DFT results

Within PBEsol on HSE06 geometries, a pair made of a substitutional Ge impurity and a substitutional B impurity in cubic diamond (C) (charge 0, spin 1/2, about C3v symmetry, nucleus: C with 3 C at 1.51 to 1.52 Å and 1 Ge at 1.78 Å, 2.97 Å from the atom with the most spin, mean of 3 alike) is found to have a ¹³C Fermi contact term a of 2.83 MHz, a dipolar ¹³C hyperfine coupling constant T (A∥ = a_iso + 2T) of 3.73 MHz and an atomic spin population (Voronoi partitioning) of 0.027 electrons.

Within r2SCAN on HSE06 geometries, an Au substitutional on Si in beta-SiC (3C polytype, charge -2, spin 1/2, about Cs symmetry, nucleus: C with 3 Si at 1.80 to 1.83 Å and 1 Au at 2.14 Å, 3.47 Å from the atom with the most spin, mean of 2 alike) (remark: in a test radical the isotropic part was over 25% off the all-electron value) is found to have a ¹³C Fermi contact term a of 11.6 MHz and a dipolar ¹³C hyperfine coupling constant T (A∥ = a_iso + 2T) of 8.59 MHz.